| Compound | Symmetry | System | Theory | Remark | Result |
|---|---|---|---|---|---|
| Mg2Th | Fd-3m | neutral B interstitial, 24-atom cell | HSE06 | - | D(E) averaged from about 0.4 eV below to about 0.4 eV above EF 0.724 states/eV per atom |
| VMoIr6 | P-6m2 | neutral vacant iridium site (site 1 of 2), 24-atom cell | LDA | - | D(E) averaged from about 0.4 eV below to about 0.4 eV above EF 0.596 states/eV per atom |
| Pt5Ni3Cu8 | C2/m | - | HSE06 | - | D(E) averaged from about 0.4 eV below to about 0.4 eV above EF 0.361 states/eV per atom |
| BaRh6Ge4 | P-6m2 | - | LDA | - | D(E) averaged from about 0.4 eV below to about 0.4 eV above EF 0.438 states/eV per atom |
| Co2NiAg | I4/mmm | iridium dopant on a cobalt site, 1 in 18 | PBEsol | - | D(E) averaged from about 0.4 eV below to about 0.4 eV above EF 1.283 states/eV per atom; spin polarization near EF -70.82 %; net μ_spin per cell 34.76 Bohr magnetons; highest spin magnetic moment among all atomic sites 1.777 Bohr magnetons |
| Pt3CuAl2 | P4/mmm | neutral antisite copper on the aluminum sublattice, 24-atom cell | r²SCAN | - | D(E) averaged from about 0.4 eV below to about 0.4 eV above EF 0.265 states/eV per atom |
| Sr4SbAs | P4/mmm | Y substituting for Sr, 1 in 16 | HSE06 | doubtful: the average over energy may be far from the value at the Fermi level itself, and can even change the other way | D(E) averaged from about 0.4 eV below to about 0.4 eV above EF 0.407 states/eV per atom |
| Au4InP10 | R3m | neutral vacant phosphorus site (site 3 of 4), 30-atom cell | r²SCAN | - | D(E) averaged from about 0.4 eV below to about 0.4 eV above EF 0.243 states/eV per atom |
| ZrPdAg | P4/nmm | hafnium dopant on a zirconium site, 1 in 8 | PBEsol | - | D(E) averaged from about 0.4 eV below to about 0.4 eV above EF 0.616 states/eV per atom |
| NbSn4S6Se4 | P3m1 | Cl substituting for S (site 2 of 6), 1 in 24 | HSE06+D3(BJ) | - | D(E) averaged from about 0.4 eV below to about 0.4 eV above EF 0.188 states/eV per atom |
| Sc3Te4 | Pbam | - | OFR2 | - | D(E) averaged from about 0.4 eV below to about 0.4 eV above EF 0.408 states/eV per atom |
| CsCl-type IrAl | - | gold dopant on an iridium site, 1 in 16 | LDA | - | D(E) averaged from about 0.4 eV below to about 0.4 eV above EF 0.377 states/eV per atom |